First-principles data

Ca5Bi3F (space group I4/mcm), F vacancy
functional: r2SCAN+rVV10 with HSE06 band edges
remark: further charges may be stable
unpaired-electron count n_unp at a net charge of 0: 1

cubic Zr3N4, point defect N_i
functional: r2SCAN with HSE06 band edges
remark: further charges may be stable
unpaired-electron count n_unp at a net charge of +1: 0.00
unpaired-electron count n_unp at a net charge of 0: 1
unpaired-electron count n_unp at a net charge of -1: 0.00